Simulation summary

## rhombohedral InGaSeTe (space group No. 160), ultrathin sheet, 1 layer
DFT-LDA results
remark: doubtful
E_vac − E_CBM: 4.8 eV

## (100)-oriented tetragonal Mg2SnSiN4 surface (space group No. 82), 11.8 Å film
GGA-PBEsol results
E_vac − E_CBM: 5.1 eV